## BaLaAu2Sn2 (space group P-3m1, #164)
r2SCAN meta-GGA results
inverse volume compressibility: 49.6 GPa

## CeRhGa (space group Pnma)
r2SCAN meta-GGA results
worst-axis ρ0λ: 23.1 ×10⁻¹⁶ Ω m²
degree of transport spin polarisation: -39 %

## O3-type NaCrO2
r2SCAN+U results
Vzz at the Na nucleus: -1.27 ×10²¹ V/m²
quadrupole asymmetry parameter for sodium: 0.01
size of the Na NMR quadrupolar coupling CQ: 3.19 MHz
highest nuclear quadrupole resonance frequency of sodium: 1.59 MHz
Vzz at the Cr nucleus: 0.80 ×10²¹ V/m²
quadrupole asymmetry parameter for chromium: 0.29

## Pd5Au2Al (space group I4/mmm, #139)
r2SCAN meta-GGA results
ωp: 4.16 eV
√⟨v_F²⟩: 3.40 ×10⁵ m/s
bulk resistivity × electron mean free path: 15.4 ×10⁻¹⁶ Ω m²
minimum plasma frequency: 3.38 eV
maximum plasma frequency: 4.50 eV
ρλ product along the best axis: 13.1 ×10⁻¹⁶ Ω m²

## zircon-type HoPO4
r2SCAN shifted to the HSE06 gap results
refractive index in the long-wavelength limit: 1.73
high-frequency dielectric constant: 3.00
real part of the complex refractive index at 589 nm: 1.75
birefringence in the long-wavelength limit: 0.071
optical birefringence at 589 nm: 0.073
V-number: 75

## Sr2Sb (space group I4/mmm, #139)
r2SCAN+rVV10 results
remark: metallic, and in good metals electrons carry most of the heat
bulk-to-shear modulus ratio: 1.35
longitudinal wave speed cL: 3.73 km/s
S-wave velocity VS: 2.28 km/s
mean sound speed: 2.51 km/s
Debye temp.: 224 K
theoretical minimum κL: 0.41 W m-1 K-1

## Sn3Se2S2 (space group C2/m, #12)
r2SCAN+rVV10 results
single-crystal elastic constant C11: 33.1 GPa
single-crystal elastic constant C12: 16.3 GPa
single-crystal elastic constant C13: 5.7 GPa
single-crystal elastic constant C22: 70.0 GPa
single-crystal elastic constant C23: 17.6 GPa
single-crystal elastic constant C33: 41.4 GPa

## Sr2Pt4CuGe3 (space group P-4m2, #115)
r2SCAN meta-GGA results
worst-axis ρ0λ: 26.1 ×10⁻¹⁶ Ω m²

## RuPO4 (space group Cmcm, #63)
r2SCAN meta-GGA results
bulk-to-shear modulus ratio: 2.17
longitudinal wave speed cL: 6.64 km/s
S-wave velocity VS: 3.55 km/s
mean sound speed: 3.96 km/s
Debye temp.: 532 K
theoretical minimum κL: 1.6 W m-1 K-1

## Sc4As3Se (space group Pm-3m, #221)
r2SCAN meta-GGA results
volume: 20.4 Å³ per atom

## NiIr2 (space group P-3m1, #164)
r2SCAN meta-GGA results
reflectivity at 450 nm: 71 %
reflectivity at 550 nm: 72 %
reflectivity at 633 nm: 76 %
reflectivity at 650 nm: 77 %

## Sr6Au5 (space group Immm, #71)
r2SCAN meta-GGA results
interband part of Im ε(ω) at a photon energy of 3 eV: 4.0
interband part of Im ε(ω) at a photon energy of 5 eV: 4.9

## Hf2NbPt (space group P4/mmm, #123)
r2SCAN meta-GGA results
total DOS at the Fermi energy calculated with SOC: 0.80 per eV per atom
cohesive energy with SOC: 6.46 eV/atom

## TlTcF6 (space group R-3m, #166)
r2SCAN meta-GGA results
computed min. direct gap: 0.26 eV
computed band gap including spin-orbit coupling: 0.17 eV

## SrPt2GeSi (space group P4/nmm, #129)
r2SCAN meta-GGA results
platinum 5d occupation number per atom: 9.0
occupied Pt 5d band centre relative to EF: -3.94 eV
germanium 4s occupation number per atom: 1.6
occupied Ge 4s band centre relative to EF: -9.07 eV
germanium 4p occupation number per atom: 3.0
occupied Ge 4p band centre relative to EF: -3.73 eV

## Mg5AuZn2 (space group I4/mcm, #140)
r2SCAN meta-GGA results
ωp: 5.20 eV
√⟨v_F²⟩: 8.80 ×10⁵ m/s
bulk resistivity × electron mean free path: 16.8 ×10⁻¹⁶ Ω m²
minimum plasma frequency: 5.15 eV
maximum plasma frequency: 5.29 eV
ρλ product along the best axis: 16.1 ×10⁻¹⁶ Ω m²